Calculated properties

formula & symmetry & system & theory & remark & result & observed \\
\hline
orthorhombic V4GeC2 & Cmcm, no. 63 & - & r2SCAN meta-GGA & - & interband ε2 (3 eV) 15; interband ε2 (5 eV) 11 & - \\
triclinic C7H12O10PbS & P-1, no. 2 & - & r2SCAN+rVV10 & - & electron density of states mass 4.4 m_e; effective density of conduction states at 300 K 2.4e+20 per cm³; distance to the next conduction band 0.24 eV; hole mass 7.6 m_e; hole density of states mass 7.6 m_e; effective density of valence states at 300 K 5.3e+20 per cm³ & - \\
LaNiIrO6 & P312 & - & r2SCAN+U & elastically unstable & density 6.89 g/cm³ & - \\
orthorhombic C4AF (Ca2FeAlO5) & Pnma, no. 62 & - & r2SCAN+U shifted to the HSE06 gap & - & refractive index at long wavelengths 1.89; electronic permittivity 3.59; refractive index at 589 nm 1.94; birefringence at long wavelengths 0.111; birefringence at 589 nm 0.129; Abbe number 27 & Ca2FeAlO5 (brownmillerite, Ima2): refractive index = 2.01 \\
monoclinic C8H10Cu2F4N4O2 & P2_1/c, no. 14 & - & r2SCAN+rVV10 & - & bulk modulus 31 GPa & - \\
orthorhombic BiTi8O7 & Cmmm, no. 65 & - & r2SCAN meta-GGA & - & field gradient Vzz (Bi) 56.9 ×10²¹ V/m²; field gradient's asymmetry (Bi) 0.10; quadrupole coupling size (Bi) 581 MHz; highest NQR line (Bi) 96.7 MHz & - \\
tetragonal K5CuPoO2 & P4/mmm, no. 123 & - & r2SCAN meta-GGA & - & r2SCAN gap without the coupling 1.31 eV & - \\
Ba2BeH6 & P-3m1 & - & r2SCAN meta-GGA & - & distance to the next valence band 0.75 eV & - \\
tetragonal Fe2TiSn & P4/mmm, no. 123 & 119Sn Mössbauer spectroscopy & r2SCAN meta-GGA & - & isomer shift against CaSnO3 or SnO2 (Sn) 1.55 mm/s; quadrupole splitting (Sn) -0.81 mm/s; field gradient Vzz (Sn) 9.80 ×10²¹ V/m²; field gradient's asymmetry (Sn) 0.00 & - \\
BaTa2As2 & I4/mmm & - & r2SCAN meta-GGA & - & electrons per atom (filled shells, As 4p) 4.0; band centre from the Fermi level (filled shells, As 4p) -3.42 eV & - \\
CsEu2Cl5 & I4/mcm & - & r2SCAN+rVV10 shifted to the HSE06 gap & - & onset of direct absorption at 1 per μm 3.28 eV; calculated onset above band gap 0.01 eV; onset of direct absorption at 10 per μm 3.93 eV; direct absorption at 589 nm 0.00 per μm; efficiency of an ideal solar cell 0.5 μm thick by direct absorption 2.3 % & - \\
tetragonal SrMg9Ir2 & I4_1/amd, no. 141 & - & r2SCAN meta-GGA & - & interband ε2 (0.5 eV) 100; interband ε2 (0.75 eV) 72; interband ε2 (1 eV) 46; interband ε2 (1.25 eV) 30; interband ε2 (1.5 eV) 21; interband ε2 (2 eV) 17 & - \\